Experiment gives PtAs2 (Pa-3) a band gap of 0.55 eV. We ran HSE on sperrylite (platinum diarsenide) and found that its computed minimum vertical gap between the valence and conduction bands is 1.43 eV, its computed band gap including spin-orbit coupling is 0.64 eV and its computed minimum direct band gap with spin-orbit coupling is 1.36 eV. We ran r2SCAN+U+rVV10 on Rb2NiBr5 [I4mm] and found that its VB effective density of states at 300 K is 2.2e+20 per cm³, its ΔE to next VB (same spin) is 0.00 eV and its energy separation between the spin-up and spin-down valence-band maxima is 0.09 eV. We ran r2SCAN+rVV10 on Rb2Li2PaS4 [C2/m] and found that its occupied S 3p band center relative to the valence band maximum is -3.31 eV. When SnDyCsBr6 [P312, no. 149] is calculated with r2SCAN+rVV10, the ΔH_f is -1.68 eV atom⁻¹.